DFT results

A vacancy–La defect pair (V<sub>O</sub>–La<sub>Zr</sub>) in ordered Hf<sub>0.5</sub>Zr<sub>0.5</sub>O<sub>2</sub> (Pc) (polar orthorhombic phase, Hf and Zr in alternate (001) planes, charge 0, spin 1/2, on the O site with 1 Hf and 2 Zr at a mean 2.11 Å, about C1 symmetry, nucleus: Hf with 6 O at 2.04 to 2.20 Å, with the most spin) was studied in r2SCAN on HSE06 geometries (remark: the isotropic part lacks core polarization), where its Hf-177 isotropic HFCC equals 154 MHz and its ¹⁷⁷Hf anisotropic hyperfine parameter b (A∥ = a + 2b) equals 10.8 MHz.
A H–Al defect pair (H<sub>i</sub>–Al<sub>Hf</sub>) in o-hafnium oxide (Pca2<sub>1</sub>) (charge +1, spin 1/2, about C1 symmetry, nucleus: Hf with 7 O at 2.08 to 2.28 Å, 3.46 Å from the atom with the most spin) was studied in PBEsol on HSE06 geometries (remark: a lower, rearranged state exists; the electron may be partly the host's own; the isotropic part lacks core polarization), where its Hf-177 isotropic HFCC equals -9.93 MHz and its ¹⁷⁷Hf anisotropic hyperfine parameter b (A∥ = a + 2b) equals -0.24 MHz.